Computed values

Within LC-ωPBE-D3(BJ)/SMD//B3LYP-D4, the aqueous cleavage of the Si-O bond of Si(OSiH3)2(OH)-OSiH3 (a cluster model of SiO2) by two HF (3 further explicit waters, etchant at 1 mol/L, its parts already together, associative path) (remark: this method missed its lab check; the change with temperature is unreliable) is found to have a log10 of the Eyring rate constant per bond (s⁻¹) at 80 °C and 1 M preassociated etchant of 0.8.

the splitting of the Ge-Ge bond by HF under aqueous conditions in the Ge(GeH₃)(OH)₂-GeH₃ cluster representing germanium (with 3 extra explicit water molecules and 1 M etchant, via an associative route) was studied in r2SCAN-D4/SMD//B3LYP-D4 (remark: this method missed its lab check; the change with temperature is unreliable; ωB97M-V's barriers for Ge and SiGe are far above those from measured etch rates), where its log10 of the per-bond transition state theory rate in s⁻¹ at 80 °C in 1 M etchant equals -6.6.